Computed values

According to r²SCAN+rVV10, MoTa₂S₄Se₂ (space group P6̄m2, No. 187) (+3% biaxial strain in the (0001) plane, other dimensions held) has a density of states within about 0.2 eV of the Fermi energy of 0.596 states/eV per atom, a strain energy per atom of 26.95 meV atom⁻¹ and a half-trace of the in-plane stress tensor (compression negative) of 6.787 GPa.
According to HSEsol, WHfO₅ (space group Cm, No. 8) has a calculated band gap of 2.11 eV.
At the DFT-HSE06 level, NbTaCd₄O₉ (space group P3c1, No. 158) shows a calculated minimum direct band gap of 3.892 eV.
At the DFT-PBEsol level, Sn₃P₄ (space group P4̄3m, No. 215) (on the lattice of Ge3P4) shows a density of states within about 0.2 eV of the Fermi energy of 0.114 states/eV per atom, a Hill-averaged shear modulus G_H of 33.59 GPa, an aggregate Young's modulus Y (VRH) of 89.49 GPa, a C11 of 117.4 GPa, a C12 of 74.61 GPa and a C44 of 45.45 GPa.